First-principles data

F solute at the (10-11)[1-210] STGB in hcp Ru, on Ru sites, solute coverage 2.53 atoms/nm² / LAK + Landauer transport (remark: the same calculation in r2SCAN missed its lab check on pure metals' clean boundaries) / additional specific resistance due to the solute: 0.366 fΩ m² / areal resistance: 0.653 fΩ m² / mean reflection coefficient for electrons: 51.6 % / ballistic Landauer conductance per unit area: 0.7893 ×10¹⁵ S/m²
Cu at the Σ7(321)[-111] symmetric tilt GB in bcc Mo, on Mo sites, solute coverage 2.69 atoms/nm² / r²SCAN + Landauer transport (remark: this method missed its lab check on pure metals' clean boundaries; may not be converged) / additional specific resistance due to the solute: 0.2 fΩ m² / areal resistance: 0.967 fΩ m² / mean reflection coefficient for electrons: 53.5 % / ballistic Landauer conductance per unit area: 0.5533 ×10¹⁵ S/m²
Sc at the Σ5 (310)[001] symmetric tilt grain boundary of Cu (fcc), on Cu sites, solute coverage 4.95 atoms/nm² / PBEsol + Landauer transport (remark: the same calculation in r2SCAN missed its lab check on pure metals' clean boundaries; may not be converged) / additional specific resistance due to the solute: 0.187 fΩ m² / areal resistance: 0.338 fΩ m² / mean reflection coefficient for electrons: 28.0 % / ballistic Landauer conductance per unit area: 0.8273 ×10¹⁵ S/m²